Computed values

a fit to the RPA's screening (on r²SCAN's bands) run on LiBaSb in P-6m2 finished: screening wavenumber = 1.11 Å⁻¹
a fit to the RPA's screening (on r²SCAN's bands) run on ordered NaI0.5Br0.5 in R-3m finished: screening wavenumber = 1.15 Å⁻¹
a fit to the RPA's screening (on r²SCAN's bands) run on CsTlSeS2 in Cc finished: screening wavenumber = 1.19 Å⁻¹
a fit to the RPA's screening (on r²SCAN's bands) run on NaMgAs in P4/nmm finished: screening wavenumber = 1.08 Å⁻¹